formula & symmetry & theory & remark & formation energy referenced to the Cmmm phases of WMoSi$_{4}$ and CoMoSi$_{4}$ [meV atom⁻¹] \\
\hline
CoWMo$_{2}$Si$_{8}$ & Immm, #71 & DFT-PBEsol & doubtful: the cell and its end members may not have kept one structure & -17.77 \\